First-principles data

optPBE-vdW run on NbPd3Zn2(110) slab (P4/mmm, #123), film 8.0 angstroms in thickness (remark: doubtful: it includes the strain energy of another functional's geometry) finished: surface energy = 1.68 J m-2
PBEsol run on Fr2PdBr6 (Fm-3m, #225) finished: wavenumber of the lowest-lying optical phonon at the Brillouin zone centre (negative if imaginary) = 36.38 cm-1